Computed values

According to r2SCAN+rVV10, from the optical spectrum, Sc₄P₃S (space group Cmmm, #65) has an intraband plasma frequency of 4.14 eV.

According to r2SCAN, from the optical spectrum, La₃Ir₂O (space group C2/c, #15) has an intraband plasma frequency of 1.93 eV.

At the r2SCAN, from the optical spectrum level, Nb₂Ni₅ (space group Ibam, #72) shows an intraband plasma frequency of 2.66 eV.

At the r2SCAN, from the optical spectrum level, Ho₃Pd₂Ga₉ (space group Immm, #71) shows an intraband plasma frequency of 2.92 eV.

According to r2SCAN, from the optical spectrum, HfNb2C3 (space group P-3m1) has an intraband plasma frequency of 5.36 eV.

At the r2SCAN, from the optical spectrum level, Ti₄Cd₂O (space group C2/m, #12) shows an intraband plasma frequency of 2.04 eV.

At the r2SCAN, from the optical spectrum level, Mo₃S₃Br (space group R3̄, #148) shows an intraband plasma frequency of 1.54 eV.

At the r2SCAN, from the optical spectrum level, Nb₈V (space group I4/mmm, #139) shows an intraband plasma frequency of 5.78 eV.

At the r2SCAN, from the optical spectrum level, LaAg4Si2 (space group Cmmm) shows an intraband plasma frequency of 5.08 eV.

At the r2SCAN, from the optical spectrum level, NbOsB (space group Pbam, #55) shows an intraband plasma frequency of 2.79 eV.

At the r2SCAN, from the optical spectrum level, HfSeI (space group Pmmn, #59) shows an intraband plasma frequency of 3.83 eV.

According to r2SCAN, from the optical spectrum, Li₅Ga₆ (space group Cmmm, #65) has an intraband plasma frequency of 5.80 eV.

At the r2SCAN+rVV10, from the optical spectrum level, Ti₂ZnN (space group Cmcm, #63) shows an intraband plasma frequency of 3.10 eV.

At the r2SCAN, from the optical spectrum level, AlTi₄N₃ MAX phase (wavelength: 633, thickness: 10) shows an intraband plasma frequency of 1.68 eV.

At the r2SCAN, from the optical spectrum level, Fe₇Ni₂ (space group P3̄m1, #164) shows an intraband plasma frequency of 6.54 eV.

According to r2SCAN, from the optical spectrum, BaPt₆P₂ (space group Pa3̄, #205) has an intraband plasma frequency of 2.00 eV.